DFT results

compound & symmetry & functional & powder d_eff [pm/V] & largest nonlinear optical coefficient d with fundamental and second harmonic polarised in the same direction [pm/V] \\
\hline
hexagonal BaGa₂O₄ & P6₃22, #182 & r2SCAN meta-GGA & 0.00 & 0.00 \\